According to r2SCAN, OsRh31Ge16 [Pm, monoclinic] has a heat of formation of -0.4 eV/atom.
According to r2SCAN, the (11-22) surface of YGa2 [P6/mmm] has a work function φ of 4.0 eV.
At the r2SCAN level, FeZn2 [P4/mmm, tetragonal] (remark: the magnetic order is undecided) shows a maximum local magnetic moment of 2.41 μB, a volume magnetization μ0M of 0.51 T, a magnitude of the spin polarisation of the Fermi-level density of states of 35 % and an E(lowest non-FM order) − E(FM) of 1 meV per magnetic atom.
At the r2SCAN level, ZrGaAl2 [P4/mmm, tetragonal] shows a shear elastic modulus of 57 GPa and a Young's modulus of 145 GPa.